compound; case; functional; remark; common logarithm of k_des in s⁻¹ for the molecularly adsorbed species leaving intact at 150 °C; common logarithm of k_des in s⁻¹ for the molecularly adsorbed species leaving intact at 250 °C; common logarithm of k_des in s⁻¹ for the molecularly adsorbed species leaving intact at 350 °C
methylated a-SiO2 (SiOCH model) with 2.8 Si-CH3 and 1.4 OH per nm²; "(2,4-dimethylpentadienyl)(ethylcyclopentadienyl)ruthenium adsorbed on a full inhibitor layer of (dimethylamino)trimethylsilane (bound by SiMe3(NMe2) + H* → SiC3H9* + C2H7N; 0.7 per nm²), supercell area of 1.45 nm²"; transition-state theory on optB88-vdW//r2SCAN+rVV10; "not checked against measurements; one patch of a glass that a learned potential made; the slab may have a lower form; with estimated vibrations"; 9.3; 11.2; 12.4